Formula; Space group; Case; Theory; Remark; Result
rhombohedral ZnInGaO₄; #160; Rh replacing In; HSE06; -; "nearest-neighbour Rh–O distance, charge state +2 1.88 Å; Rh displacement from the ideal lattice site, charge state +2 0.02 Å; nearest-neighbour Rh–O distance, charge state +1 1.99 Å; Rh displacement from the ideal lattice site, charge state +1 0.02 Å; nearest-neighbour Rh–O distance, charge state 0 2.07 Å; Rh displacement from the ideal lattice site, charge state 0 0.02 Å"
hexagonal AlN; #186; phosphorus on a nitrogen site at an I1-type (0001) stacking fault, q = 0; r2SCAN; -; "Bader charge of P at the site nearest the fault plane -2.36 e; shortest interatomic distance from P at the site adjacent to the fault plane (closest site) 2.186 Å; Bader charge on P in the bulk-like region far from the fault -2.37 e; shortest interatomic distance to P at a site far from the fault 2.181 Å; relaxation volume Ω_rel in the bulk-like region distant from the fault 15.4 Å^3"
formation of the IrH⁺/PF₃⁻ ion pair in electron collisions with free IrH(PF₃) molecules; -; -; r2SCAN-D4//ωB97X-D3(BJ); "not checked against measurements; includes a large, rough spin-orbit shift"; minimum energy thermochemically required for the reaction at 0 K 11.52 eV
Mo (110), bare; -; "GaCl3 adsorbed on a full inhibitor layer of butanethiol (bound by BuSH → C4H9S* + ½ H2; 5.9 per nm²), less one molecule per cell,, lateral cell area: 1.54 nm²"; rev-vdW-DF2//r2SCAN+rVV10; not checked against measurements; molecular adsorption energy (negative if bound) -0.36 eV
Nb deposition via NbF₅(g) + 5/3 SiH₃CH₃(g) → Nb(s) + 5/3 SiF₃CH₃(g) + 5/2 H₂(g); -; -; ωB97M-V with measured sublimation enthalpies; this method missed its lab check; reaction enthalpy ΔH at T = 298 K -3.35 eV
aqueous-phase complexation reaction TaO(OH)₃(H₂O)₂ + C₃H₆O₃ ⇌ Ta(C₃H₄O₃)(OH)₃(H₂O) + 2 H₂O; -; ligand, in any protonation state: L-lactate; PBE0-D3(BJ)/SMD//B3LYP-D4 with no outer waters; not checked against measurements, and ωB97M-V/SMD's mean absolute error on binding constants is 8.1 log units; logarithm of the equilibrium constant (log_10 K) at 25 °C 10.3
metathesis reaction MoOCl₄ + AlH₃ → MoH(O)Cl₃ + AlH₂Cl in the gas phase; -; -; transition-state theory with Eckart tunneling on PBE0-D3(BJ)//ωB97X-D3(BJ) (ωB97X-V for some structures); "not checked against measurements; in ωB97M-V at 300 °C it's limited by collisions, so only an upper bound; overstated, as the saddle lies below the reactants"; "log₁₀ of the second-order rate constant (cm³ molecule⁻¹ s⁻¹) in the infinite-pressure limit at 100 °C -9.4; log₁₀ of the second-order rate constant (cm³ molecule⁻¹ s⁻¹) in the infinite-pressure limit at 200 °C -9.3; log₁₀ of the second-order rate constant (cm³ molecule⁻¹ s⁻¹) in the infinite-pressure limit at 300 °C -9.3; log₁₀ of the second-order rate constant (cm³ molecule⁻¹ s⁻¹) in the infinite-pressure limit at 400 °C -9.2"
ferroelectric o-phase (Pca21) Hf₀.₅Zr₀.₅O₂ (111) layer between two grounded Ru (0001) contacts; -; 6 cation layers, ordered alloy, hcp Ru strained to match the film, abrupt interfaces, single domain, P referenced to cubic fluorite, 1/2 extra H per outermost cation at the top interface, P pointing away from that interface; HSE06 band edges on the r2SCAN+rVV10 line-up; this method missed its lab check; "Schottky barrier for electrons ΦBn (P away from the contact) 2.32 eV; electron injection barrier at the electrode to which the polarization points 2.45 eV; Φp (P pointing away from the interface) 3.42 eV; EF − EV at the interface that the polarisation points towards 3.28 eV"